1. gaseous SiCpCl2, name: dichloro(cyclopentadienyl)silicon: binary-encounter-Bethe (BEB) theory on Hartree-Fock orbitals with an ωB97M-V threshold (remark: this method missed its lab check) peak total electron-impact ionization cross section 19.4 Å²
2. gaseous IrOBr2, name: dibromooxoiridium: binary-encounter-Bethe (BEB) theory on G0W0 levels//ωB97X-D3(BJ) (remark: not checked against measurements) peak total electron-impact ionization cross section 15.4 Å², electron energy at the peak of the ionization cross section 70 eV
3. gaseous Al(C5Me5)Me, name: methyl(pentamethylcyclopentadienyl)aluminium: binary-encounter-Bethe (BEB) theory on G0W0 levels//ωB97X-D3(BJ) (remark: this method missed its lab check) peak total electron-impact ionization cross section 34.2 Å²
4. gaseous MgH(OEt), name: ethoxohydridomagnesium: binary-encounter-Bethe (BEB) theory on G0W0 levels//ωB97X-D3(BJ) (remark: this method missed its lab check) peak total electron-impact ionization cross section 11.3 Å²